Calculated properties

DFT-r2SCAN predicts that Cs₄CrSe₄ (space group I4̄2m) has a maximum site-projected spin moment of 2.272 μB.
DFT-r2SCAN gives the (100) surface of Ag2GaAl6 (space group C2/m) (4.2 Å film) (remark: doubtful) a density of states within about 0.2 eV of the Fermi energy of 0.549 states/eV per atom.
r2SCAN+SOC predicts that the (110) facet of La₄YCu₅ (space group P4/mmm) (7.5 Å slab) has a density of states within about 0.2 eV of the Fermi energy of 0.876 states/eV per atom.
r2SCAN+SOC gives Ta-site Pb in Ta₂NbN₃ (space group P6₃/mmc) (site fraction 1/16) a density of states within about 0.4 eV of the Fermi energy of 0.261 states/eV per atom.